Calculated properties

## amorphous InGaZnO4 (cooled at 270 K/ps), O atom (of a hydroxyl; neighbours Ga at 1.83 Å (which has 4 O); H at 0.969 Å; 0.97 Å from the defect) at interstitial H (charge -1; as a hydroxyl; nearest metals Ga at 2.3 Å, Ga at 2.8 Å, In at 3.3 Å, In at 3.3 Å and In at 3.6 Å)
r²SCAN ΔSCF results
remark: a learned potential made the glass; metals trap two of the electrons, and in HSE06 such forms are almost never as stable as charge +1; without the cell's charged background, about 0.2 eV higher per unit of positive charge
O 1s core-level binding energy shift relative to the O average in the defect-free film: 0.68 eV